Simulation summary

the aqueous cleavage of the Si-O bond of SiF3-OSi(OH)3 (a cluster model of SiO2) by HF, 1 further explicit water, etchant at 1 mol/L, associative path
functional: ωB97M-V/SMD//B3LYP-D4
remark: this method missed its lab check; rough, as its top isn't a saddle
gas-phase electronic term ΔE‡_gas of the Gibbs energy of activation at 25 °C: -24.6 kJ mol⁻¹
continuum solvation contribution to the Gibbs energy of activation at 25 °C: 19.7 kJ mol⁻¹
contribution of the zero-point energy change to the free energy of activation at 25 °C: 3.5 kJ mol⁻¹
ΔH‡_thermal (25 °C, excl. ZPE): 3.2 kJ mol⁻¹
−TΔS‡ at 25 °C: 35.1 kJ mol⁻¹

non-crystalline Hf2Si2O5N2, reaction Si-N + H2 → Si-H + H-N of one molecule with one Si-N bond, at one 1.69 Å bond picked as typical, with the attacked Si bonded to 2 O and 2 N, and the leaving N to 3 Si at angles of 120° and 151° to the bond
functional: r2SCAN on r2SCAN+rVV10 geometries
remark: not checked against measurements; a learned potential made the glass; the search is unsure in glasses with a metal
ΔE(free molecule + empty glass → pre-reaction complex): -0.17 eV

the reaction OCHCH2CO* + O* → OCCH2CO* + OH* on Ir(100)
functional: r2SCAN+rVV10//rev-vdW-DF2
remark: the same calculation in rev-vdW-DF2 missed its lab check
transition-state energy relative to the separately adsorbed reactants: 0.59 eV

amorphous InGaZnO4, O atom (neighbours Ga at 1.83 Å (which has 3 O), Ga at 1.87 Å (4 O), Zn at 2.12 Å (4 O); 2.51 Å from the defect) at an O vacancy holding one H (charge 0; as H on metal; the missing O was bonded to 1 In, 1 Ga and 2 Zn; nearest metals Zn at 2.0 Å, Zn at 2.0 Å, Ga at 2.5 Å, In at 2.6 Å and Ga at 3.3 Å)
functional: LAK on r2SCAN geometries
remark: not checked against measurements; a learned potential made the glass; this form is never the stable one in HSE06
¹⁷O a_iso: -66.5 MHz
smallest-magnitude principal value of the ¹⁷O hyperfine tensor: -49.8 MHz
¹⁷O HFC tensor principal value of intermediate magnitude: -50.5 MHz
largest-magnitude principal value of the ¹⁷O hyperfine tensor: -99.0 MHz